DFT results

According to r²SCAN molecular dynamics, the recoil ejection of H from the surface of Si(100)(2×1) with H–Si–Si–H dimers after taking up 1.7 × 10¹⁴ HCl/cm² (H recoil perpendicular to and away from the surface, site 0.56 Å below the outermost atom, 1 H–Si surface bond, cell area 1.18 nm², 0 K) (remark: not checked against measurements) has an outward E<sub>kin</sub> of H after escape (estimate for 3.701 eV recoil) of 0.09 eV and an outward E<sub>kin</sub> of H after escape (estimate for 5.207 eV recoil) of 1.65 eV.
According to r²SCAN molecular dynamics, the recoil ejection of H from the surface of hydroxylated (001) surface of monoclinic ZrO<sub>2</sub> with 7.5 bridging OH per nm² (T = 0 K, cell area A = 1.07 nm², outward recoil ⊥ surface, outermost H bound to 1 surface O) (remark: not checked against measurements) has an outward E<sub>kin</sub> of H after escape (estimate for 6.695 eV recoil) of 0.42 eV and an outward E<sub>kin</sub> of H after escape (estimate for 7.472 eV recoil) of 1.58 eV.